Computed values

Formula; Symmetry; Method; Remark; Result
Sc2Pt6B; R-3m, no. 166; DFT (r2SCAN); -; "stiffness matrix element C11 335 GPa; stiffness matrix element C12 168 GPa; stiffness matrix element C13 164 GPa; stiffness matrix element C33 270 GPa; stiffness matrix element C44 10.4 GPa; stiffness matrix element C14 -24.6 GPa"
SrCa2BiN; P4/mmm, no. 123; r2SCAN+rVV10; -; "shear elastic modulus 48.2 GPa; Young's modulus 113 GPa; Poisson's ratio (μ) 0.17; volumetric mass density 5.23 g cm⁻³; bulk modulus B 56.5 GPa; universal anisotropic index 0.09"
TaPdPt6; P4/mmm; DFT (r2SCAN); -; "interband imaginary permittivity ε″ at 3 eV 19; interband imaginary permittivity ε″ at 5 eV 7.4"
K2Sc2TeS6; C2/m; r2SCAN+rVV10 shifted to the HSE06 gap; -; "n∞ 2.58; ε∞ 6.64; 589 nm refractive index 2.87; optical anisotropy Δn in the long-wavelength limit 0.331; Δn at 589 nm 0.515; constringence 5.5"
Ag2AuZn2; C2/m, no. 12; DFT (r2SCAN); elastically unstable; "stiffness matrix element C11 179 GPa; stiffness matrix element C12 63.9 GPa; stiffness matrix element C13 94.3 GPa; stiffness matrix element C22 167 GPa; stiffness matrix element C23 107 GPa; stiffness matrix element C33 132 GPa"
BaCaMgSn2; I-4m2, no. 119; DFT (r2SCAN); -; "λ at the reflectance dip 480 nm; minimum reflectance of the dip 43 %"
Fe3Ir2Pt; P4/mmm, no. 123; DFT (r2SCAN); -; volume 14 Å^3/atom
Sr2NiCuN; P4/mmm, no. 123; DFT (r2SCAN); -; magnetization M 0.1 μB/atom
Lu15ScO24; C2; DFT (r2SCAN); -; "electron m* at 8° relative to the c axis 0.46 m_0; me* perpendicular to that axis 0.47 m_0"
Hf4GeC2Bi; P-6m2, no. 187; DFT (r2SCAN); -; "real part of the dielectric function at 633 nm -2.5; ε″(633 nm) 16"
rubidium tetraborate; P-1, no. 2; DFT (r2SCAN); -; "stiffness matrix element C45 4.5 GPa; stiffness matrix element C46 2.1 GPa; stiffness matrix element C56 -2.3 GPa"
Sr2CoSbO6; C2/m, no. 12; hybrid DFT (HSE06); -; theoretical bandgap energy 2.8 eV